Calculated properties

When the •Si≡O3 defect near the SiO2/Si(110) interface (4.3 Å into the amorphous SiO2 from interface 2, total charge 0, reaction: Si• + H2 → Si-H + H) is calculated with HISS (remark: one path at one site in one model; the products have a lower arrangement; the same calculation in HSE06 missed its lab check), the reverse barrier is 0.15 eV.

We ran r²SCAN+rVV10 on the etch step SF4(g) → F (on 1 Mg) + SF3 (on 2 Mg and 1 O) (SF4 breaking its S-F bond) on bare (100)-oriented MgO substrate (simulation box with 1.41 nm² in-plane area) (remark: not checked against measurements; a barrierless path may exist; the path starts from an adduct; the saddle covers only a later part of the step; the saddle covers only part of the step) and found that its reverse barrier is 0.09 eV.

We ran HSE06 hybrid DFT on a •C≡Si_3 centre near the polar-face 4H-SiC/SiO2 interface (0.8 Å into the 4H-SiC from interface 2, the C face, (000-1), of 4H-SiC against SiO2, total charge 0, reaction: C• + H2O → C-OH + H) (remark: one path at one site in one model; the released atom ends up bonded, not free; an end point may not be fully relaxed; not checked against measurements) and found that its reverse barrier is 0.86 eV.

When the etch step (*O)SiF3 + MeOH(g) → *OH + SiF3(OCH3)(g) (MeOH breaking the last Si-O back bond; once the site has reacted with 2 HF) on low-cristobalite SiO2(101) carrying 4.9 single silanol (≡Si–OH) sites per nm² (simulation box with 1.63 nm² in-plane area) is calculated with HSE06-D3(BJ)//r²SCAN+rVV10 (remark: r2SCAN+rVV10 missed its lab check on barriers; a higher saddle may lie on the way; the saddle covers only a later part of the step; the saddle covers only part of the step), the reverse barrier (from the adsorbed products) is 0.97 eV.

When an O vacancy near the interface of amorphous HfO2 on monolayer WS2 (1.1 Å into the amorphous HfO2 from interface 1, total charge +2, reaction: H in the O vacancy + H on a nearby anion → the vacancy + H2) is calculated with r²SCAN+rVV10 (remark: one path at one site in one model; may include a change elsewhere in the stack; not checked against measurements), the reverse barrier is 1.13 eV.

When a dangling bond on an As atom back-bonded to one As, one Ga and one In, near the interface between Al2O3 and In0.5Ga0.5As(001) terminated by As (1.4 Å into the In0.5Ga0.5As from interface 2, the lower As-terminated (001) face of In0.5Ga0.5As against Al2O3, total charge 0, reaction: As• + NH3 → As-NH2 + H) is calculated with HISS (remark: one path at one site in one model; the bonds that change differ from those named; the released atom ends up bonded, not free; the products have a lower arrangement; not checked against measurements), the reverse barrier is 0.49 eV and the reaction energy (final less initial state) is 0.51 eV.

We ran HSE06-D3(BJ)//r²SCAN+rVV10 on the reaction Cl* + H* → HCl(g) (recombinative desorption) at the two atoms of one dimer (Si-Cl and Si-H) on Si(001)-(2×1) with H on the surrounding sites and one subsurface As atom right under the reaction site (slab model with a 2.36 nm² lateral cell) (remark: r2SCAN+rVV10 missed its lab check on barriers) and found that its reverse barrier (from the adsorbed products) is 0.25 eV.

When the etch step *MoOCl2 + *Cl → MoOCl3(g) (the Mo is an adatom, and takes Cl from the terrace) on Mo(110) with its terrace covered by 3.6 Cl per nm² (periodic surface cell, 1.12 nm² in area) is calculated with rev-vdW-DF2//r²SCAN+rVV10 (remark: not checked against measurements; a higher saddle may lie on the way; the product is barely a minimum; the saddle may be that of another motion), the reverse barrier (from the adsorbed products) is 0.00 eV.

When the reaction O-H* + HfCl4 → O-HfCl3* + HCl (first ligand exchange) on hydroxylated bixbyite Y2O3(111), with 3.1 bridging OH per nm² (1.94 nm² cell) is calculated with r²SCAN+rVV10 (remark: this method missed its lab check on barriers; a barrierless path may exist; a lower path may exist; other bonds change too; the saddle may be that of another motion), the reverse barrier (from the adsorbed products) is 0.10 eV and the overall barrier (largest rise from any state to a later one, desorption included) is 1.99 eV.

When the etch step H(g) → H (on the site's own Si), with the surface's Si-Si (the named bond) parted, which frees SiH2(OH)2 (the first reaction of H• near the Si-Si back bond of (*Si)SiH(OH)2) on Si(111), with one H on each top Si atom (1.15 nm² cell) is calculated with HSE06-D3(BJ)//r²SCAN+rVV10 with a CCSD(T) cluster correction (remark: this method missed its lab check on barriers; another bond may react more easily; its electronic state is in doubt; semilocal DFT tends to lower or remove radicals' barriers), the reverse barrier is 1.61 eV.

When the reaction O-H* + SiH2(NEt2)2 → O-SiH2(NEt2)* + HNEt2 (first ligand exchange) on monoclinic ZrO2(-111) with a bridging hydroxyl coverage of 4.5 OH/nm² (slab model with a 1.33 nm² lateral cell) is calculated with r²SCAN+rVV10 (remark: this method missed its lab check on barriers; a higher saddle may lie on the way; the by-product is still bonded), the reverse barrier (from the adsorbed products) is 0.02 eV.

When near-interface trivalent silicon (two Si back bonds, one O back bond), HfO2/SiO2 bilayer on Si(001) (0.5 Å into the Si from interface 4, the lower (001) face of Si against SiO2, total charge 0, reaction: Si-H + H2S → Si-SH + H2) is calculated with HSE06 hybrid DFT (remark: one path at one site in one model; the products have a lower arrangement; not checked against measurements), the reverse barrier is 1.14 eV and the reaction energy (final less initial state) is 0.53 eV.

We ran RPBE//r²SCAN+rVV10 on the etch step HBr(g) → Br (on 1 Ti) + H (on 1 O) (HBr splitting its H-Br bond, starting over Ti and O) on fluorinated anatase TiO2(001), with 4.7 terminal F per nm² (1.28 nm² cell) (remark: not checked against measurements; a higher saddle may lie on the way; the saddle covers only a later part of the step; the saddle covers only part of the step) and found that its reverse barrier is 0.58 eV.

When the etch step (*N)2(*NH)SiCl + H2O(g) → (*N)2SiCl(OH)···*NH2 (H2O adding across the Si-N back bond (to *NH)) on β-Si3N4(0001) with surface group densities of 6.0 nm⁻² for NH2 and 6.0 nm⁻² for NH (simulation box with 1.50 nm² in-plane area) is calculated with r²SCAN+rVV10 (remark: this method missed its lab check on barriers; other bonds change too; the product isn't quite the equation's), the reverse barrier is 2.46 eV.

We ran r²SCAN+rVV10 on a regular Hf-O bond near the interface of amorphous HfO2 on amorphous InGa3Zn2O8 (3.0 Å into the amorphous HfO2 from interface 1, total charge 0, reaction: Hf-O + H2 → Hf-H + H-O) (remark: one path at one site in one model; the products have a lower arrangement; not checked against measurements) and found that its reverse barrier is 0.26 eV.

When Si dangling bond with two N and one O back bonds near the Si(001)/Si4O5N2 interface (4.1 Å into the amorphous Si4O5N2 from interface 1, total charge 0, reaction: Si-F + H2O → Si-OH + HF) is calculated with HISS (remark: one path at one site in one model; an end point may not be fully relaxed; the products have a lower arrangement; not checked against measurements), the reverse barrier is 0.91 eV and the reaction energy (final less initial state) is 0.91 eV.

We ran HSE06 hybrid DFT on a Ge dangling bond (backed by three Ge) near the interface of GeO2 on Ge(001) (1.5 Å into the Ge from interface 2, total charge 0, reaction: Ge-H → bare Ge + H in a nearby bond) (remark: one path at one site in one model; may include a change elsewhere in the stack; more than one step, with one saddle converged; the products have a lower arrangement; not checked against measurements) and found that its reverse barrier is 0.50 eV.

When a Si dangling bond (backed by two Si and one Ge, a model of the Pb1 centre) near the interface of SiO2 on Si0.75Ge0.25(001) coherently strained to Si (1.0 Å into the Si0.75Ge0.25 from interface 1, total charge +1, reaction: Si-H + H on an anion → bare Si + H2) is calculated with HSE06 hybrid DFT (remark: one path at one site in one model; the H2 is bound to the site; this method missed its lab check), the reverse barrier is 0.12 eV.

We ran rev-vdW-DF2//r²SCAN+rVV10 on the reaction SiH3* + H* → SiH2* + H2(g) (elimination from an adsorbed fragment; the group's H leaves with the other site's H) at the two atoms of one dimer (Ge-SiH3 and Ge-H) on otherwise H-terminated Si(001)-(2×1) (slab model with a 2.36 nm² lateral cell) (remark: not checked against measurements; a spin crossing wasn't calculated; a structure isn't fully relaxed; its electronic state is in doubt; the path's product lies well above the lowest) and found that its reverse barrier (from the adsorbed products) is 0.00 eV.

When V_O near the a-SiO2/a-InGaZnO4 interface (1.3 Å into the amorphous SiO2 from interface 2, total charge +1, reaction: among the atoms of Si-H-Si, a step that breaks In-O, Zn-O, Zn-O, O-Si and Si-H and forms In-O, Zn-O, Si-Si and O-H) is calculated with HSE06 hybrid DFT (remark: one path at one site in one model; a more direct path may be much lower; an end point may not be fully relaxed; more than one step, with one saddle converged; the path dips below its end; the products have a lower arrangement; not checked against measurements), the reverse barrier is 0.49 eV.

We ran RPBE//r²SCAN+rVV10 on the reaction GaCH3(g) + H* → GaH(CH3)* (insertion in a surface bond) at a surface Al atom on H-covered AlN(0001) (H on three top atoms in four, 1.00 nm² cell) (remark: not checked against measurements; other bonds change too; the saddle may be that of another motion) and found that its reverse barrier is 1.13 eV.

When the reaction MoCl4* → MoCl3* + Cl* (further dissociation; following MoCl5 → MoCl4* + Cl*; the grafted Mo is bonded to one Ru of the surface) on bare Ru(0001) (1.01 nm² cell) is calculated with RPBE//r²SCAN+rVV10 (remark: not checked against measurements; other bonds change too), the reverse barrier is 0.67 eV.

When a threefold-coordinated Ga atom with one dangling bond and three N neighbours, near the interface between Si3N4 and the polar faces of Al0.25Ga0.75N (0.6 Å into the Al0.25Ga0.75N from interface 1, the metal face, (0001), of Al0.25Ga0.75N against Si3N4, total charge 0, reaction: Ga-H + HF → Ga-F + H2) is calculated with HSE06 hybrid DFT (remark: one path at one site in one model; the bonds that change differ from those named; a doubtful saddle; no saddle lies above both ends; not checked against measurements), the reverse barrier is 2.45 eV.

We ran r²SCAN+rVV10 on V_O near the a-Al2O3/a-InGaZn4O7 interface (6.7 Å into the amorphous InGaZn4O7 from interface 2, total charge 0, reaction: the O vacancy + H2 → 2 H on its cations) (remark: one path at one site in one model; the products have a lower arrangement; not checked against measurements) and found that its reverse barrier is 0.86 eV and its reaction energy (final less initial state) is -0.10 eV.

We ran ωB97M-V//r²SCAN+rVV10 on the reaction C3H8(g) → CH(CH3)2* + H* (dissociative adsorption) at two neighbouring atoms of a step's edge (bare Si and bare Si) on otherwise H-passivated 4H-SiC(000-1) surface with bilayer-high steps (slab model with a 2.62 nm² lateral cell) (remark: r2SCAN+rVV10 missed its lab check on barriers; a spin crossing wasn't calculated) and found that its reverse barrier is 3.44 eV.

We ran r²SCAN+rVV10 on a threefold-coordinated Si atom with one dangling bond and three Si neighbours, near the interface between Al2O3 and Si(001) (0.5 Å into the Si from interface 2, the lower (001) face of Si against Al2O3, total charge 0, reaction: Si• + HF → Si-F + H) (remark: one path at one site in one model; the released atom ends up bonded, not free; an end point may not be fully relaxed; more than one step, with one saddle converged; the path dips below its end; the products have a lower arrangement; not checked against measurements) and found that its reverse barrier is 0.45 eV.

We ran RPBE on an O vacancy near the interface between monoclinic HfO2(001) and amorphous SiO2, HfO2 on top (2.2 Å into the amorphous SiO2 from interface 1, total charge 0, reaction: among the atoms of Si-Si + a free H atom, a step that breaks Si-Si and Si-O and forms Si-H) (remark: one path at one site in one model; a more direct path may be much lower; not checked against measurements) and found that its reverse barrier is 1.23 eV.

When the etch step *TiF + *F → TiF2(g) (the Ti is an adatom, and takes F from the terrace) on Ti(0001) with its terrace covered by 7.6 F per nm² (periodic surface cell, 1.19 nm² in area) is calculated with RPBE//r²SCAN+rVV10 (remark: not checked against measurements; its electronic state is in doubt; r2SCAN+rVV10's magnetism here may be an artefact), the reverse barrier (from the adsorbed products) is 0.19 eV.

When the etch step CCl4(g) → CCl3 (on 1 Ru) + Cl (on 1 Ru), where the CCl3 is held only through its Cl, with no bond from its C to the surface (CCl4 breaking its C-Cl bond) on RuAl (110) surface, no adsorbates (periodic surface cell, 1.00 nm² in area) is calculated with RPBE//r²SCAN+rVV10 (remark: not checked against measurements; a far lower form of the product probably exists; its electronic state is in doubt; r2SCAN+rVV10's magnetism here may be an artefact; the product is barely a minimum), the reverse barrier is -0.02 eV.

We ran rev-vdW-DF2//r²SCAN+rVV10 on the reaction SnH4(g) + H* → SnH3* + H2(g) (exchange with a surface group; the two bonds swap partners) at a surface Ge atom on H-terminated Ge(111) (slab model with a 1.25 nm² lateral cell) (remark: not checked against measurements; other bonds change too; the product isn't quite the equation's) and found that its reverse barrier (from the adsorbed products) is 1.11 eV.

When a regular Al-O bond near the interface of amorphous Al2O3 on β-Ga2O3(-201) (1.7 Å into the amorphous Al2O3 from interface 1, total charge 0, reaction: among the atoms of Al-O + H2, a step that breaks Al-O and forms Al-H) is calculated with r2SCAN meta-GGA (remark: one path at one site in one model; a more direct path may be much lower; an end point may not be fully relaxed; not checked against measurements), the reverse barrier is 0.39 eV.

We ran HISS on the silicon dangling-bond defect with one germanium, one oxygen and one silicon neighbor close to the interface of SiO2 on Si0.5Ge0.5(001) strained to the silicon lattice constant (0.7 Å into the Si0.5Ge0.5 from interface 2, total charge +1, reaction: Si-H → bare Si + H in a nearby bond) (remark: one path at one site in one model; the products have a lower arrangement; the same calculation in HSE06 missed its lab check) and found that its reverse barrier is 0.32 eV.